Simulation summary

Within transition-state theory on ωB97M-V//r2SCAN+rVV10, the reaction N-H* + Ru(EtCp)2 → N-Ru(EtCp)* + EtCpH (Ru(EtCp)2 = bis(ethylcyclopentadienyl)ruthenium) at a full inhibitor layer of octylphosphonic acid (bound by OctPO3H2 + NH2* → PC8H18O3* + NH3; 4.3 per nm²) on amorphous Si₃N₄ with surface densities of 4.3 NH₂ and 4.3 NH per nm² (1.16 nm² cell, gas at 10 Pa) (remark: not checked against measurements; from a constrained structure, not a true saddle; its edge-sharing tetrahedra may be unusually reactive; one patch of a glass that a learned potential made; other bonds change too; the slab has a lower form; with estimated vibrations) is found to have a log10 of the first-order rate constant for reaction of the adsorbed species, in s⁻¹, at 250 °C of -63.4. Within transition-state theory on HSE06-D3(BJ)//r2SCAN+rVV10, the reaction Mo(CO)6 → Mo(CO)5* + CO at a full inhibitor layer of octylphosphonic acid (bound by OctPO3H2 + OH* → PC8H18O3* + H2O; 4.1 per nm²), less one molecule per cell, on amorphous SiO2 with 4.1 OH per nm² (1.45 nm² cell, gas at 10 Pa) (remark: not checked against measurements; an unconfirmed saddle; one patch of a glass that a learned potential made; the reference layer relaxed to a lower form; the slab has a lower form; with estimated vibrations) is found to have a log10 of the first-order rate constant for reaction of the adsorbed species, in s⁻¹, at 250 °C of -7.7.